Calculated properties

rearranged OH-terminated amorphous SiO2 with 2.8 OH/nm² replaced by Cl, reaction OH(surface) + 1/2 Cl2(g) → Cl(surface) + 1/2 O2(g) + 1/2 H2(g), periodic surface cell, 1.45 nm² in area | r2SCAN+rVV10 (remark: not checked against measurements; a rebuilt layer, which a real surface needn't reach; one patch of a glass that a learned potential made) | mean reaction energy (from zero up to this coverage) 1.74 eV
vacancy-compensated Y-doped Hf0.5Zr0.5O2 (monoclinic, P21/c) with 18.8% Y on cation sites and 4.69% vacancies on O sites, fully relaxed, single Hf13Zr13Y6O61 SQS | r2SCAN+rVV10 | mean Born effective charge of Y 3.89 e | mean Born effective charge of Hf 5.11 e | mean Born effective charge of Zr 5.10 e | mean Born effective charge of O -2.56 e